A neutral missing oxygen atom (v(O)) in Ba3SeO6 (R-3, #148) (30-site supercell, all Δμ = 0 relative to the elemental phases) was studied in AM05 (remark: doubtful: it includes the strain energy of another functional's geometry), where its formation energy E_f equals 2.36 eV. Within PET-OMat-S (machine-learned potential), neutral aluminum on the scandium site (Al(Sc)) in ScCoAl5 (P4/mmm, #123) (28-site supercell, all Δμ = 0 relative to the elemental phases) is found to have a formation energy E_f of 2.64 eV. Within DFT (r2SCAN), a neutral Mn-on-Ga antisite in Mn4ZnGaC2 (P-6m2) (32-atom cell, from the pure elements) is found to have a formation energy E_f of 0.58 eV. Within r2SCAN+D3(BJ), a neutral O vacancy (site 2 of 5) in AgBiW2O8 (C2/m) (24-atom cell, from the pure elements) (remark: doubtful: it includes the strain energy of another functional's geometry) is found to have a formation energy E_f of 4.49 eV. Neutral lanthanum on the yttrium site (La(Y)) (site 4 of 5) in LaY14Zr (P4/mmm, #123) (32-site supercell, all Δμ = 0 relative to the elemental phases) was studied in r2SCAN+SOC (remark: doubtful: it includes the strain energy of another functional's geometry), where its formation energy E_f equals -0.01 eV. Within hybrid DFT (HSE06), neutral boron on the nitrogen site (B(N)) in rhombohedral boron nitride (64-atom supercell, B-rich conditions) (remark: doubtful: it includes the strain energy of another functional's geometry) is found to have a formation energy E_f of 4.65 eV. Within AM05, a neutral interstitial oxygen atom (O(i)) in Mg4AuSn (R-3m, #166) (24-site supercell, all Δμ = 0 relative to the elemental phases) (remark: doubtful: it includes the strain energy of another functional's geometry) is found to have a formation energy E_f of -2.67 eV. Neutral aluminum on the indium site (Al(In)) (site 3 of 3) in In3Ga4AlAs8 (Amm2, #38) (32-site supercell, all Δμ = 0 relative to the elemental phases) was studied in hybrid DFT (HSE06) (remark: doubtful: it includes the strain energy of another functional's geometry), where its formation energy E_f equals -0.45 eV. Within DFT (r2SCAN), a neutral missing molybdenum atom (v(Mo)) (site 3 of 4) in W5Mo7 (P2/m, #10) (24-atom supercell, Mo-rich conditions) is found to have a formation energy E_f of 3.39 eV. Neutral zirconium on the germanium site (Zr(Ge)) (next to 6 Hf) in HfZrCGe (P-6m2, #187) (32-site supercell, all Δμ = 0 relative to the elemental phases) was studied in hybrid DFT (HSE06) (remark: doubtful: it includes the strain energy of another functional's geometry), where its formation energy E_f equals 2.68 eV. A neutral missing aluminum atom (v(Al)) in Sr3TiAl2O9 (P-3m1, #164) (45-site supercell, all Δμ = 0 relative to the elemental phases) was studied in DFT (PBEsol), where its formation energy E_f equals 13.23 eV. Within BLYP, neutral phosphorus on the indium site (P(In)) (site 2 of 2) in In4Ga2P3Sb3 (C2, #5) (24-site supercell, all Δμ = 0 relative to the elemental phases) (remark: doubtful: it includes the strain energy of another functional's geometry) is found to have a formation energy E_f of 1.58 eV. Within OFR2, a neutral missing tungsten atom (v(W)) (site 1 of 2) in TiW2NbO8 (Pmmm, #47) (36-site supercell, all Δμ = 0 relative to the elemental phases) (remark: doubtful: it includes the strain energy of another functional's geometry) is found to have a formation energy E_f of 0.23 eV. Within SCAN+rVV10, a neutral missing lead atom (v(Pb)) in PbCdSe2 (R3m, #160) (28-site supercell, all Δμ = 0 relative to the elemental phases) (remark: doubtful) is found to have a formation energy E_f of 2.53 eV. Neutral cobalt on the boron site (Co(B)) in MgCoB (P4/nmm, #129) (24-site supercell, all Δμ = 0 relative to the elemental phases) was studied in SevenNet-0 (machine-learned potential) (remark: doubtful: it relaxed to a cell whose proportions differ from the given one's by over 8%), where its formation energy E_f equals 2.12 eV. A neutral missing iron atom (v(Fe)) (site 1 of 3) in Fe5Pt6Ni (Cmmm, #65) (36-site supercell, all Δμ = 0 relative to the elemental phases) was studied in hybrid DFT (HSE06) (remark: doubtful: it includes the strain energy of another functional's geometry), where its formation energy E_f equals 1.81 eV. The neutral cadmium self-interstitial (Cd(i)) in Cd2Zn4S5Se (Cm, #8) (36-site supercell, all Δμ = 0 relative to the elemental phases) was studied in DFT (LDA) (remark: doubtful: it includes the strain energy of another functional's geometry), where its formation energy E_f equals 2.59 eV. A neutral missing strontium atom (v(Sr)) in SrPtAuIn (R3m, #160) (32-site supercell, all Δμ = 0 relative to the elemental phases) was studied in PET-OMat-S (machine-learned potential), where its formation energy E_f equals 3.08 eV. Within hybrid DFT (HSE06), a neutral missing aluminum atom (v(Al)) (next to 4 Al, 2 Ir and 8 Sc) in Sc4IrAl3 (Pmmm, #47) (32-site supercell, all Δμ = 0 relative to the elemental phases) (remark: doubtful: it includes the strain energy of another functional's geometry) is found to have a formation energy E_f of 1.25 eV. Neutral sulfur on the phosphorus site (S(P)) in a sheet of AlPSiS (48-site supercell, all Δμ = 0 relative to the elemental phases) was studied in vdW-DF-cx (remark: doubtful: it includes the strain energy of another functional's geometry), where its formation energy E_f equals 0.33 eV. Within DFT (PBEsol), neutral platinum on the silicon site (Pt(Si)) (site 2 of 3) in La2Pt3SnSi4 (P-4m2, #115) (30-site supercell, all Δμ = 0 relative to the elemental phases) (remark: doubtful) is found to have a formation energy E_f of 1.35 eV. Within DFT (PBEsol), a neutral Te-on-S antisite (site 4 of 4) in a sheet of W2MoS4Te2 (27-atom cell, from the pure elements) is found to have a formation energy E_f of 1.06 eV. Within MACE-MPA-0 (machine-learned potential), a neutral Pt vacancy (next to 4 Si, 3 Ti and 1 Zr) in ZrTiPt2Si2 (R3m) (24-atom cell, from the pure elements) is found to have a formation energy E_f of 3.23 eV. A neutral missing platinum atom (v(Pt)) in Pt6Ga8Si (R-3, #148) (30-site supercell, all Δμ = 0 relative to the elemental phases) was studied in r2SCAN+SOC (remark: doubtful: it includes the strain energy of another functional's geometry), where its formation energy E_f equals 1.88 eV. Within PET-OMat-S (machine-learned potential), a neutral Ca vacancy (site 2 of 2) in SrCa2LaIr (P4/mmm) (30-atom cell, from the pure elements) is found to have a formation energy E_f of 1.06 eV. Neutral rhodium on the iridium site (Rh(Ir)) in Ir4Rh5 (I4/mmm, #139) (27-atom supercell, Rh-rich conditions) was studied in DFT (PBEsol), where its formation energy E_f equals -0.04 eV. Within MACE-MPA-0 (machine-learned potential), neutral indium on the arsenic site (In(As)) (site 3 of 3) in In4AlP2As3 (Imm2, #44) (30-site supercell, all Δμ = 0 relative to the elemental phases) is found to have a formation energy E_f of 1.96 eV. Within hybrid DFT (HSE06), a neutral missing gold atom (Va(Au)) (site 2 of 4) in VAu6Cu (Pmmm, #47) (32-site supercell, all Δμ = 0 relative to the elemental phases) (remark: doubtful: it includes the strain energy of another functional's geometry) is found to have a formation energy E_f of 0.37 eV. Within PET-OMat-S+D3(BJ) (machine-learned potential), neutral titanium on the copper site (Ti(Cu)) in copper titanate (CuTiO3) (P-1, #2) (30-site supercell, all Δμ = 0 relative to the elemental phases) is found to have a formation energy E_f of -6.52 eV. A neutral missing arsenic atom (v(As)) (site 4 of 8) in In7AlAs8 (R3m, #160) (48-site supercell, all Δμ = 0 relative to the elemental phases) was studied in SevenNet-0+D3(BJ) (machine-learned potential), where its formation energy E_f equals 1.29 eV. A neutral S vacancy (site 1 of 7) in ZrSn3S7Se (P1) (24-atom cell, from the pure elements) was studied in HSE06+D3(BJ) (remark: doubtful: it includes the strain energy of another functional's geometry), where its formation energy E_f equals 2.15 eV. Within hybrid DFT (HSE06), the neutral sulfur self-interstitial (S(i)) in Y8GeSe3S3 (R-3m, #166) (30-site supercell, all Δμ = 0 relative to the elemental phases) (remark: doubtful: it includes the strain energy of another functional's geometry) is found to have a formation energy E_f of -4.37 eV.